DFT results

With DFT (r2SCAN), we obtain for Cu30Si2H (space group P4/mmm) (no spin) a computed band gap of 0.0 eV.
With r2SCANh, we obtain for MgSn7Nb8O28 (space group C2) a net magnetization of 0.0 μ_B/atom.
Calculations on orthorhombic BeSiN2 (space group Pna21) with r2SCAN+rVV10 yield a bulk elastic modulus of 238 GPa.
Calculations on NaAgAl2Se4 (space group I-4) with DFT (r2SCAN) yield an average volume per atom of 25 A^3/atom.
Calculations on ScWN3 (space group R3c) with hybrid DFT (HSE06) yield a computed band gap of 2.5 eV.
Calculations on a (102)-oriented Ni3PtGe4 surface (space group P21/m) (no spin) with DFT (r2SCAN) yield a γ_surf of 1.4 J/m².
Calculations on Co2ZnB (space group C2/m) with r2SCAN+rVV10 yield a shear modulus G of 99 GPa and a modulus of elasticity of 254 GPa.
Calculations on Zr3Rh5 (space group Cmcm) with DFT (r2SCAN) yield an E_form of -0.9 eV/atom.
Calculations on zinc-blende CdTe (space group F-43m) with hybrid DFT (HSE06) yield a computed band gap of 1.5 eV. Experimentally, it has a band gap of 1.47 eV (direct).
Calculations on Cu_Hg in HgCd4S5 (space group R3m) with the study of a defect (r2SCAN, against HSE06's band edges, with one trapped carrier's self-interaction removed) yield a defect formation enthalpy at mid-gap EF under the growth conditions most favourable to the defect of 0.38 eV.
With DFT (r2SCAN), we obtain for a (201)-oriented YNi4Si surface (space group Cmmm) (no spin) a work function Φ of 4.2 eV.
Calculations on KCu4S4 (space group P-3m1) with DFT (r2SCAN) yield an average volume per atom of 18 A^3/atom.